DFT results

formula & system & theory & remark & new F–Mo bond length in the product [Å] & new Ge–O bond length in the product [Å] \\
\hline
bare (010) surface of α-MoO$_3$ & ligand transfer O* + GeF4 → O-GeF3* + F*, which hands F to a top Mo atom (originally bonded to 6 O), 1.29 nm² cell & r2SCAN+rVV10 & the slab may be too thin & 1.98 & 1.77 \\